DFT-HSE06 predicts that a Ge vacancy near the interface of SiO2 on Si0.5Ge0.5(001) strained to Si (4.9 Å into the Si0.5Ge0.5 from interface 2, at a site bonded to 2 Ge + 2 Si) (remark: one site in one model; a nearby site is lower; a lower state of another sort isn't counted; the defect moves or rebonds away from this site; not converged with the cell's size; this method missed its lab check; includes rebonding) has a vertical level above valence band of Si0.5Ge0.5 (charge -1 to -2) of 0.72 eV, a relaxation energy after the vertical transition (charge -1 to -2) of 0.23 eV, a vertical level above valence band of Si0.5Ge0.5 (charge -2 to -1) of 0.47 eV, a relaxation energy after the vertical transition (charge -2 to -1) of 0.02 eV and a mass-weighted displacement ΔQ between the charge states (-1/-2) of 14.5 amu^½ Å.